DFT results

With DFT-r2SCAN, we obtain for IrBO₃ [R3̄c] (remark: doubtful: two programs disagree under PBEsol) an extinction coefficient at 193 nm of 0.944.
With DFT-PBEsol, we obtain for the sodium silver arsenide Na₃Ag₃As₂ [R3̄m] an extinction coefficient at 193 nm of 1.571.
With DFT-PBEsol, we obtain for Cd₂As₂O₇ (cadmium pyroarsenate) [P1̄] an extinction coefficient at 193 nm of 0.674.
Calculations on Cs₄Pb₂Cl₄IBr₃ [Amm2] with DFT-HSE06 (remark: doubtful) yield an extinction coefficient at 193 nm of 0.876.
With DFT-PBEsol, we obtain for K2Al2Se3S [Pm] an extinction coefficient at 193 nm of 1.867.
Calculations on LiO₂I [C2/c] with DFT-PBEsol yield an extinction coefficient at 193 nm of 1.173.
With G0W0+BSE, we obtain for Xe (xenon) [Im3̄m] (P = 1 GPa) an extinction coefficient at 193 nm of 0.000.
Calculations on Sc₂MnTeO₈ [Cmmm] (spin polarisation off) with DFT-PBEsol yield an extinction coefficient at 193 nm of 1.562.